Simulation summary

Crystal, Space group, System, Functional, Remark, Result
InAlP2, Pmm2, -, PBEsol, -, cell volume per atom 22.8 Å³ per atom
Al3PAs2, I4/mmm, -, MACE-MPA-0 (machine-learned potential), without LO-TO splitting, highest Γ-point phonon frequency 264 cm-1
dihafnium sulfide, P63/mmc, "+2.4% uniaxial strain along [11-20], other dimensions held", HSE06, -, "density of states N(E) averaged over approximately E_F ± 0.2 eV 0.315 states/eV per atom; strain energy 7.723 meV per atom; uniaxial stress (+ tensile, − compressive) 5.081 GPa"
Hg7S5Te2, R3m, -, PET-MAD-S 1.6 (machine-learned potential), -, lowest ω_opt(Γ) (< 0 if imaginary) 13.21 cm-1
CaBe2P2, P-3m1, -, PET-OMAD-S (machine-learned potential), -, heat of formation -0.77 eV/atom
In4BAs2PSb2, Cm, -, HSE06, -, conduction-band effective mass 0.04 m₀
GaAl2As3, Cmc21, -, LDA, -, cell volume per atom 22.4 Å³ per atom
Cs3Br2Cl, Cmcm, -, mBEEF, -, conduction-band effective mass 0.44 m₀
CaAsN, P21/m, -, PET-OMAD-S (machine-learned potential), without LO-TO splitting, highest Γ-point phonon frequency 746 cm-1
BeZn2SeTe2, P3m1, -, PBEsol+D3, -, heat of formation -0.44 eV/atom
Ga2Al2As3P, Fmm2, -, PET-MAD-S 1.6 (machine-learned potential), -, heat of formation -0.55 eV/atom
Na2Cu2ZrTe4, C2/m, -, PBEsol, -, cell volume per atom 24.8 Å³ per atom